According to MS2, Ta3ZrC4 [Cmmm] has a density of states within about 0.2 eV of the Fermi level of 0.295 states/eV per atom.